## HSbS2 (C2/m)
r²SCAN+D3(BJ) results
median energy of optical transitions: 4.392 eV

## As2O3 (P63mc), at 12 GPa
r2SCAN results
median energy of optical transitions: 5.697 eV

## orthorhombic AgGaO2 (Pna2_1), +1% (100) biaxial strain, out-of-plane dimension fixed
r2SCAN results
median energy of optical transitions: 6.569 eV
strain energy Es: 2.075 meV atom⁻¹
mean in-plane stress (negative in compression): 2.705 GPa

## beta-PbO
r²SCAN+rVV10 results
median energy of optical transitions: 5.285 eV

## cubic Kr (Fm-3m), pressure: 2 GPa
r²SCAN+D3(BJ) results
median energy of optical transitions: 13.36 eV

## orthorhombic MgGa2SnN4 (Fmm2)
HSE06 results
median energy of optical transitions: 8.364 eV

## monoclinic MgZnSnO4 (Cm)
PBEsol results
median energy of optical transitions: 8.482 eV

## Cs2Zn2AsP (P-6m2)
r2SCAN results
median energy of optical transitions: 3.981 eV

## monoclinic SrGe3Te4 (Pm)
WC results
median energy of optical transitions: 2.073 eV

## orthorhombic Zr2N2Te (Immm), +1% (001) biaxial strain
AM05 results
median energy of optical transitions: 3.631 eV

## orthorhombic ZnSiP2 (Pna2_1), uniaxial strain ∥ [100]: +1.5%
PBEsol results
median energy of optical transitions: 4.266 eV
strain energy Es: 1.845 meV atom⁻¹
σ (uniaxial, tension positive): 2.175 GPa

## NaCl-type MgTe, uniaxial strain ∥ [001]: -0.5%
mBEEF results
median energy of optical transitions: 4.936 eV
strain energy Es: 0.180 meV atom⁻¹
σ (uniaxial, tension positive): -0.430 GPa

## CuHg2AlTe4 (Pmn21), -3% uniaxial strain along [100]
mBJ results
median energy of optical transitions: 3.815 eV

## tetragonal YAlO2S (P4mm), -1.2% (001) biaxial strain
PBEsol results
median energy of optical transitions: 7.646 eV
strain energy Es: 4.363 meV atom⁻¹
mean in-plane stress (negative in compression): -3.931 GPa

## Ni2Se3 (Cmcm), on the lattice of Pd2Se3
r²SCAN+rVV10 results
median energy of optical transitions: 2.085 eV

## Sr2TiPtO6 (Fm-3m)
optB88-vdW results
median energy of optical transitions: 4.962 eV

## orthorhombic MgCd2Zn2O5 (C222_1)
r2SCAN results
median energy of optical transitions: 6.609 eV
ΔE vs. I-4m2 order: -4.844 meV atom⁻¹

## tetragonal ZnSeO4 (I4_1/a), uniaxial strain ∥ [100]: +0.75%
r²SCAN+D3(BJ) results
median energy of optical transitions: 9.750 eV

## tetragonal Ca3In2O6 (I4/mmm), pressure: 12 GPa
r²SCAN-L results
median energy of optical transitions: 7.803 eV

## gurimite (Ba3V2O8), uniaxial strain ∥ [1-100]: +1%
PBEsol results
median energy of optical transitions: 7.420 eV
strain energy Es: 0.297 meV atom⁻¹
σ (uniaxial, tension positive): 0.765 GPa

## tetragonal SeO2 (P4_2/mbc), sheared by +6.75% between the [110] and [001] axes
MGGAC results
median energy of optical transitions: 7.814 eV

## γ-Ge3N4 (Fd-3m)
r2SCAN results
median energy of optical transitions: 8.386 eV

## SrPbZn2O2S2 (P3m1)
r²SCAN+rVV10 results
median energy of optical transitions: 6.236 eV

## triclinic Cd4Hf3SnO12 (P-1), uniaxial strain ∥ [001]: +1.5%
PBEsol results
median energy of optical transitions: 7.325 eV
strain energy Es: 1.941 meV atom⁻¹
σ (uniaxial, tension positive): 3.619 GPa